Calculated properties

When HfTiV2N4 (space group Pmm2) (+0.8% uniaxial strain along [001]) is calculated with GFN1-xTB (tight binding), the energy relative to the unstrained structure is 0.624 meV/atom and the uniaxial tensile stress (negative in compression) is 1.787 GPa.
When orthorhombic Co5Pt4Ni intermetallic (space group Pmmm) is calculated with DFT-PBEsol, the E_Hill is 316.1 GPa, the Poisson's ratio (Voigt–Reuss–Hill average) is 0.288, the polycrystalline longitudinal sound velocity is 5.226 km s⁻¹, the aggregate shear-wave velocity V_S is 2.852 km s⁻¹ and the elastic-constant Debye temperature T_D is 408.3 K.
We ran WC on trigonal tantalum molybdenum tungsten carbide (Ta3MoW2C3) (space group P3m1) (remark: doubtful: it includes the strain energy of another functional's geometry) and found that its ΔE_f is -0.4 eV per atom.
When hexagonal iron zinc silicide (Fe6ZnSi) (space group P-6m2) is calculated with DFT-PBEsol, the volume per atom is 11 Å³/atom.
When hexagonal rubidium potassium sodium antimonide (Rb4KNaSb2) (space group P-6m2) is calculated with DFT-PBEsol, the ΔE_f is -0.4 eV per atom.
We ran DFT (r2SCAN) on tetragonal Ni2InBi intermetallic (space group P4mm) (remark: without LO-TO splitting) and found that its highest phonon wavenumber at q = 0 (without LO–TO splitting) is 208 cm⁻¹.
When monoclinic cadmium zinc tungsten oxide (Cd2ZnWO6) (space group P21/c) (shear strain of +3% between the [001] and [010] directions) is calculated with hybrid DFT (HSE06), the computed minimum vertical band gap is 3.986 eV, the energy relative to the unstrained structure is 1.996 meV/atom and the shear stress τ is 1.838 GPa.
We ran DFT-PBEsol on Mn4GaIn (space group Cmmm) and found that its volume per atom is 13 Å³/atom.
When trigonal strontium cadmium arsenide (SrCd2As2) (space group P-3m1) is calculated with DFT-PBEsol, the bulk modulus B_0 is 54 GPa.
We ran DFT-PBEsol on Ca4AsS2Cl (space group I4/mmm) and found that its computed energy gap is 1.2 eV.
We ran TASK on CaAl2Se2S2 (space group P-4) (remark: doubtful) and found that its electron band mass is 1.11 m_0.
When PbNb6O16 (space group Amm2) is calculated with hybrid DFT (HSE06), the computed minimum vertical band gap is 3.559 eV.